Computed values

DFT (PBEsol) gives LuSbSe (I4/mmm) a bulk modulus of 77 GPa.
DFT (r2SCAN) predicts that NiAu₃In₈ (Pm3̄m, cubic) has a bulk modulus of 76 GPa.
DFT (PBEsol) predicts that Ta3NbV2C6 (P4mm) has a bulk modulus of 327 GPa.
DFT (PBEsol) gives Y₂S₂Te (Immm, orthorhombic) a bulk modulus of 50 GPa.
MACE-MPA-0 (machine-learned potential) predicts that HfMo₅Ge₂ (P4̄m2, tetragonal) has a bulk modulus of 251 GPa.
DFT (PBEsol) predicts that Ba₂SrMoO₆ (Fm3̄m, cubic) has a bulk modulus of 115 GPa.
DFT (PBEsol) gives Ta₄TiN₅ (P6̄m2, hexagonal) a bulk modulus of 342 GPa.
DFT (PBEsol) gives dhcp Pd (P63/mmc) a bulk modulus of 205 GPa. As measured, Pd (fcc, Fm-3m) has a bulk modulus of 180.8 GPa.